Compound; Case; Method; Remark; Result
Ta-substituted 2H-WSe2 (P63/mmc, 3.12% of W replaced, N_Ta = 5.0×10²⁰ cm⁻³); bulk layered crystal, periodic array of neutral dopants, at the undoped r2SCAN+rVV10 lattice, no spin-orbit coupling; r2SCAN on r2SCAN+rVV10 geometries; not checked against measurements; "E_V(doped) − E_V(undoped) with the host cores aligned 0.056 eV; Bloch spectral weight of the VB edge 97 %; VBM weight on Ta 3.1 %; doping-induced conduction band edge shift (aligned at the host cores) 0.026 eV; unfolded spectral weight of the conduction band minimum 98 %; Ta contribution to the conduction band minimum 0.7 %"
crystalline InGaZnO4 (R3m) containing 7.7×10²⁰ cm⁻³ of substitutional Sn on 6.25% of the In positions; crystal with Ga and Zn in separate layers, periodic array of neutral dopants, at the undoped r2SCAN lattice, no spin-orbit coupling; r2SCAN; not checked against measurements; "E_V(doped) − E_V(undoped) with the host cores aligned 0.006 eV; Bloch spectral weight of the VB edge 100 %; VBM weight on Sn 0.0 %; doping-induced conduction band edge shift (aligned at the host cores) -0.076 eV; unfolded spectral weight of the conduction band minimum 99 %; Sn contribution to the conduction band minimum 2.3 %"